Calculated properties

formula	symmetry	case	theory	remark	result
reaction Ti(N(CH3)2)2Cl2(g) + 2 Si3H8(g) → TiSi2(s) + 2 CH3NCH2(g) + 2 SiH3Cl(g) + 2 H2(g) + 2 SiH4(g)	-	-	CCSD(T) with measured sublimation enthalpies and rev-vdW-DF2's formation energy of the solid	-	ΔH_rxn(298 K) 1.37 eV
tetragonal (P42/nmc) ZrO2	-	clamped to the polar phase's (011) plane at -2% biaxial strain, in its own lowest orientation	r2SCAN meta-GGA	the same calculation in r2SCAN+rVV10 missed its lab check	energy relative to the polar o-phase (Pca2_1) film 15.4 meV per formula unit
GeS2 with an amorphous structure	-	one NH3 molecule	r²SCAN+rVV10	not checked against measurements; a learned potential made the glass	solution energy at the most stable site (relative to the free gas, negative if bound, median of 5 cells) -1.26 eV; E_sol + ΔZPE (lowest-energy site, free-gas reference, negative if bound, median of 5 cells) -1.13 eV
hydroxylated (010) face of beta-Ga2O3 bearing 5.8 terminal and 5.8 bridging OH groups per square nanometer	-	Ga atom (in C2H6GaO; bonded to O and C, and to 2 O of the surface) of the adsorbed product of the step O-GaEt2* + H2O → O-GaEt(OH)* + C2H6 (earlier: GaEt3 binds at O-H and loses Et as C2H6), coverage 0.73 per nm²	PBEsol ΔSCF on r²SCAN+rVV10 geometries	not checked against measurements; the product may have lower forms	Ga 2p3/2 XPS binding-energy shift referenced to Ga bonded to 3 C in gaseous Ga(C2H5)3 -0.03 eV
bare Ru(0001)	-	surface Ru atom (bonded to 9 Ru, and to Hf of the adsorbate; 0.1 Å below the adsorbate-free surface's top heavy atom) beside intact adsorbed Hf(OEt)4, coverage 0.63 per nm²	r²SCAN ΔSCF on r²SCAN+rVV10 geometries	its lab check passed, but had no case like this	BE(Ru 3d5/2) relative to the Fermi edge with single-line experimental calibration 279.48 eV; ΔBE(Ru 3d5/2) vs. the substrate peak -0.51 eV; initial-state contribution to the Ru 3d5/2 core-level shift relative to the substrate peak -0.56 eV; screening component of the substrate-referenced ruthenium 3d5/2 binding-energy shift 0.05 eV
Mo	Im-3m	Cl-O pair (Cl on Mo's site and interstitial O), 108-site supercell, 2.36 Å apart, sharing no host neighbours, O beside 5 Mo	RPBE on rescaled r²SCAN geometries	not checked against measurements; the interaction reaches far, so further shells and periodic images may matter	pair binding energy (positive when binding is favorable) 1.817 eV
silicon (amorphous, hydrogenated, 10 at.% H, cell formula H12Si108)	-	reaction Si-H + HBr → Si-Br + H2 of one molecule with one Si-H bond, at one 1.5 Å bond picked as typical, with the attacked Si bonded to H at 1.50, Si at 2.33, Si at 2.35 and Si at 2.48 Å, and the leaving H to 1 Si	transition-state theory on r²SCAN+rVV10	not checked against measurements; a learned potential made the glass; may be several orders of magnitude too high; no tunnelling or back reaction	base-10 logarithm of the unimolecular rate constant in s⁻¹ for reaction of the pre-reactive complex at 25 °C 11.8
rhombohedral barium titanate	R3m	Au interstitial	DD-RSH-CAM	a lower state may be missing; spin-orbit coupling matters here, and is left out; less sure for a partly filled d or f shell; this method missed its lab check	transition level ε(+3/+1) measured from the VBM 2.77 eV; transition level ε(+3/+1) measured down from the CBM 2.42 eV
near-interfacial O_i defect in an a-HfO2/a-InGaZnO4 stack	-	3.2 Å into the amorphous HfO2 from interface 2, bonded to 1 Hf + 1 O at charge +2, bonded to 1 Ga + 2 In + 1 Zn at charge -2	HSE06 hybrid DFT	one site in one model; its depth differs with its charge	M_tot (spin) for charge state +2 0.00 μ_B; nearest-neighbor distance of the O atom, to O, charge state +2 1.418 angstrom; IAO partial charge on O (charge state +2) -0.46 e
Ga-doped rock-salt MgO (2 Ga replacing Mg, 1 Mg vacancy, 16 formula units)	-	lowest arrangement found, stress-free, space group I4/mmm, pseudocubic axes a ≤ b ≤ c	PBEsol on r²SCAN+rVV10 geometries	not checked against measurements	mean Born effective charge Z*aa of O -1.97 e; avg. O Born effective charge (BEC, bb component) -1.97 e; average dynamical effective charge of oxygen in the c direction -2.01 e
clean (-111)-oriented monoclinic HfO2 surface	-	surface O atom (bonded to 3 Hf, and to Zr of the adsorbate; 0.9 Å below the adsorbate-free surface's top heavy atom) beside the adsorbed product of the step ZrCl4 → ZrCl3* + Cl*, coverage 0.76 per nm²	PBEsol ΔSCF on r²SCAN+rVV10 geometries	its lab check passed, but had no case like this; the product may have lower forms	binding energy Eb of the oxygen 1s level with respect to the vacuum level of the surface without adsorbates (calibrated to one measured line) 535.90 eV; ΔBE(O 1s) vs. the substrate peak 0.25 eV
zinc-blende SiGe	-	W interstitial, an ordered alloy, charge +1, spin 1/2, about C3v symmetry, nucleus: Si with 4 Ge at 2.40 to 2.51 Å and 1 W at 2.44 Å, 2.44 Å from the atom with the most spin, mean of 3 alike	HSE06 hybrid DFT	sensitive to the k-mesh	net spin within the atom's Voronoi cell 0.021 electrons; local s-channel spin population (PAW-sphere projection) -0.001 electrons; d-projected spin magnetization within the atom's PAW sphere 0.003 electrons
fluorinated bixbyite In2O3(111), with 3.4 F per nm²	-	ligand transfer F* + AlCl(CH3)2 → CH3* + AlFCl(CH3), which hands CH3 to a top In atom (originally bonded to 3 O and 3 F; already with 2 CH3 in place of as many F; already 2.7 Å from its original site), 1.78 nm² cell	ωB97M-V//r²SCAN+rVV10	r2SCAN+rVV10 missed its lab check on barriers; other bonds change too; the barrier may be largely the molecule's release from another site	reverse barrier from the adsorbed products 1.30 eV
gallium antimonide	-	antisite Ga on the Sb sublattice paired with antisite Ga on the Sb sublattice, in its lowest form at each charge	HSE06 hybrid DFT	the pair may not be bound; not checked against measurements	transition level ε(-2/-3) measured from the VBM 0.66 eV
ZnMgO2	Pmc21	W interstitial, an ordered alloy	r2SCAN meta-GGA	this charge state isn't settled	nearest-neighbour W–O distance, charge state +6 1.90 angstrom; nearest-neighbour W–O distance, charge state +5 1.90 angstrom; nearest-neighbour W–O distance, charge state +4 1.86 angstrom; nearest-neighbour W–O distance, charge state +3 1.87 angstrom; nearest-neighbour W–O distance, charge state +2 2.08 angstrom; nearest-neighbour W–O distance, charge state +1 1.78 angstrom
non-crystalline Ga-Zn oxide of metal composition Ga:Zn = 1:2	-	Ga atom (bonded to 4 O; to 5 O without the defect; 2.24 Å from the defect) at an O vacancy (charge +2; the missing O was bonded to 2 Ga and 2 Zn; nearest metals Zn at 2.1 Å, Ga at 2.2 Å, Ga at 2.5 Å, Zn at 2.6 Å and Zn at 3.1 Å)	LAK on r²SCAN geometries	such values missed their lab check; a learned potential made the glass; includes a lasting rearrangement of the glass	nuclear quadrupole coupling constant C_Q of ⁷¹Ga 21.7 MHz